IrPd2NiGe2 (space group P-4m2), -2.4% uniaxial strain along [100] by DFT-PBEsol => lattice constant c 6.390 Å, density 11.85 g/cm³, mean distance to the nearest neighbour 2.420 Å, shortest distance from Ge to its first shell of neighbours 2.413 Å, longest distance from Ge to its first shell of neighbours 2.700 Å, mean transverse strain 0.993 %
ordered TiW₀.₅Mo₀.₅Si₂ (space group #25) by MACE-MPA-0 (machine-learned potential) (remark: doubtful: it relaxed to a cell whose proportions differ from the given one's by over 8%; without LO-TO splitting) => highest zone-center phonon 340 cm⁻¹